Computed values

## Fe5CoPt4 (Pmmm)
r2SCAN meta-GGA results
magnetisation: 1.65 T
spin polarisation at Fermi level: -62 %

## Tl3PaU2Te6 (C2/m)
r²SCAN+rVV10 results
calculated band gap: 0.00 eV